Calculated properties

[HSE06 on r2SCAN geometries] amorphous InGaZnO4 generated with a cooling rate of 3 K/ps, In atom (with a share of the trapped electrons; neighbours O at 2.13, 2.14, 2.16, 2.32 and 2.38 Å; nearest metal In at 2.95 Å; 2.51 Å from the defect) at interstitial H (charge -1; as a hydroxyl; nearest metals In at 2.5 Å, Zn at 2.6 Å, In at 2.6 Å, Ga at 2.8 Å and Zn at 2.8 Å) (remark: such values missed their lab check, which had only other elements; a learned potential made the glass; it may ionize in a larger cell; metals trap two of the electrons, and in HSE06 such forms are almost never as stable as charge +1): ¹¹⁵In quadrupole coupling C_Q (eQV_zz/h) = 285 MHz, quadrupolar asymmetry parameter ηQ = 0.66
[HSE06 on r2SCAN geometries] a-In–Ga–Zn–O with cation ratio In:Ga:Zn = 3:1:2, In atom (bonded to 5 O and 1 H; to 6 O without the defect; 1.96 Å from the defect) at an O vacancy holding one H (charge +1; as H on metal; the missing O was bonded to 2 In, 1 Ga and 1 Zn; nearest metals Zn at 1.8 Å, In at 2.0 Å, In at 2.1 Å, Ga at 2.8 Å and Ga at 3.5 Å) (remark: such values missed their lab check, which had only other elements; a learned potential made the glass): ¹¹⁵In quadrupole coupling C_Q (eQV_zz/h) = 215 MHz
[HSE06 on r2SCAN geometries] a-In–Ga–Zn–O with cation ratio In:Ga:Zn = 4:2:3, In atom (bonded to 6 O; 2.73 Å from the defect) at interstitial H (charge -1; as a hydroxyl; nearest metals Zn at 2.3 Å, Zn at 2.5 Å, Zn at 2.7 Å, In at 2.7 Å and In at 2.8 Å) (remark: such values missed their lab check, which had only other elements; a learned potential made the glass; it may ionize in a larger cell; metals trap two of the electrons, and in HSE06 such forms are almost never as stable as charge +1): ¹¹⁵In quadrupole coupling C_Q (eQV_zz/h) = -173 MHz
[r2SCAN meta-GGA] a-In–Ga–Zn–O with cation ratio In:Ga:Zn = 4:1:1, In atom (bonded to 5 O at 2.04 to 2.24 Å), defect-free, melt-quenched sample 3 (remark: such values missed their lab check, which had only other elements; a learned potential made the glass): ¹¹⁵In quadrupole coupling C_Q (eQV_zz/h) = 224 MHz, quadrupolar asymmetry parameter ηQ = 0.85
[r2SCAN meta-GGA] amorphous indium zinc oxide with an atomic In:Zn ratio of 5:1, In atom (bonded to 6 O; to 5 O without the defect; 3.98 Å from the defect) at interstitial H (charge +1; as a hydroxyl; nearest metals In at 2.4 Å, In at 2.5 Å, In at 2.6 Å, In at 2.8 Å and In at 3.3 Å) (remark: such values missed their lab check, which had only other elements; a learned potential made the glass): ¹¹⁵In quadrupole coupling C_Q (eQV_zz/h) = 256 MHz, quadrupolar asymmetry parameter ηQ = 0.38
[r2SCAN meta-GGA] amorphous In-Ga-Zn oxide (In:Ga:Zn = 2:1:1), In atom (bonded to 5 O; 2.95 Å from the defect) at an O vacancy holding two H (charge +2; as one H on metal and a hydroxyl; the missing O was bonded to 4 In; nearest metals In at 2.0 Å, In at 2.3 Å, In at 2.4 Å, In at 2.7 Å and In at 3.6 Å) (remark: such values missed their lab check, which had only other elements; a learned potential made the glass): ¹¹⁵In quadrupole coupling C_Q (eQV_zz/h) = 173 MHz, quadrupolar asymmetry parameter ηQ = 0.88
[LAK on r2SCAN geometries] amorphous In2O3, In atom (bonded to 5 O; 3.79 Å from the defect) at interstitial H (charge -1; as H on metal; nearest metals In at 1.9 Å, In at 1.9 Å, In at 2.6 Å, In at 2.6 Å and In at 3.8 Å) (remark: such values missed their lab check, which had only other elements; a learned potential made the glass; usually not the lowest form at this charge): ¹¹⁵In quadrupole coupling C_Q (eQV_zz/h) = -354 MHz
[LAK on r2SCAN geometries] amorphous indium gallium oxide with an atomic In:Ga ratio of 2:1, In atom (bonded to 7 O; 2.66 Å from the defect) at an O vacancy holding two H (charge +2; as one H on metal and a hydroxyl; the missing O was bonded to 4 In; nearest metals In at 2.1 Å, In at 2.2 Å, In at 2.3 Å, In at 2.6 Å and In at 3.6 Å) (remark: such values missed their lab check, which had only other elements; a learned potential made the glass; the sign means little, as η is near 1): ¹¹⁵In quadrupole coupling C_Q (eQV_zz/h) = -284 MHz